Calculations on the (001) facet of orthorhombic magnesium tetraboride (MgB4) (Pnma) (11.1 Å film) with r2SCAN yield a work function of 3.64 eV. With r²SCAN+rVV10, we obtain for the (110) facet of tetragonal ZrW2MoN2 (P4mm) (8.5 Å film) a density of states within about 0.2 eV of the Fermi level of 0.607 states/eV per atom. With r2SCAN, we obtain for RaSb2O6 (P-31m) a volume of 16.4 Å³/atom. Calculations on the (0001) facet of rhombohedral YBiO3 (R-3) (9.8 Å film) with HSE06 yield a surface energy of 0.86 J/m2. With LDA, we obtain for bismuth at the tantalum position (site 1 of 2) in 4Hb-tantalum diselenide (1 in 16) (remark: doubtful: the cells may differ in a second way, such as a distortion that only some of them made, so their differences needn't come from the stated change) a density of states within about 0.4 eV of the Fermi level of 0.517 states/eV per atom. With r2SCAN, we obtain for tetragonal Ni4Cu5 (I4/mmm) a volume of 11.0 Å³/atom. Calculations on a neutral sulfur vacancy (site 3 of 3) in trigonal Pb6S5Te (P-3m1) (36-atom cell) with AM05 (remark: doubtful) yield a computed widest gap near the Fermi level of 0.253 eV. With HSE06, we obtain for tetragonal NiAlNO (P4/nmm) (remark: doubtful: it includes the strain energy of another functional's geometry) a formation energy of -1.22 eV/atom.